Simulation summary

1. BiIrTe (Pmn21): DFT-PBEsol net magnetization 0.00 μB per atom